Computed values

orthorhombic Pca2₁ Hf₀.₅Zr₀.₅O₂ ((001)-oriented film at +2% epitaxial strain, biaxial, one Hf₁₆Zr₁₆O₆₄ special quasirandom structure, uniform switching in which polar layers become spacers and vice versa) was studied in r2SCAN+rVV10 (remark: not checked against measurements), where its c-axis spontaneous polarization, half the polarization change on switching equals 46.0 μC/cm2. Within rev-vdW-DF2//r2SCAN+rVV10, the reaction O-H* + SiH3(NiPr2) → O-SiH3* + HNiPr2 (first ligand exchange) on amorphous InGaZnO4 with 6.9 OH per nm² (1.16 nm² cell) (remark: r2SCAN+rVV10 missed its lab check on barriers; a higher saddle may lie on the way; one patch of a glass that a learned potential made; the by-product is still bonded) is found to have a reverse barrier from the adsorbed products of 0.63 eV. Within harmonic transition-state theory on rev-vdW-DF2, the reaction CH₃CC* + O* → CH₂CC* + OH* on the Mo(110) surface (remark: this method missed its lab check on barriers) is found to have a log10 of the forward rate constant in s⁻¹ at 200 °C, per site at unit coverages of -4.2, a log10 of the forward rate constant in s⁻¹ at 300 °C, per site at unit coverages of -1.3, a log10 of the forward rate constant in s⁻¹ at 400 °C, per site at unit coverages of 0.8 and a log10 of the site-normalized backward rate constant in s⁻¹ at unit coverages, 300 °C of 9.6. An O atom (bonded to 2 In and 2 Ga; 3.71 Å from the defect) at an O vacancy holding one H (charge -1; as H on metal; the missing O was bonded to 4 In; nearest metals In at 2.0 Å, In at 2.1 Å, In at 2.2 Å, In at 2.8 Å and Ga at 3.3 Å) in amorphous InGaO_x (In/Ga = 1/2) was studied in HSE06 on r2SCAN geometries (remark: such values missed their lab check; a learned potential made the glass; metals trap two of the electrons, and in HSE06 such forms are almost never as stable as charge +1), where its ¹⁷O quadrupole coupling constant (C_Q) equals 3.17 MHz.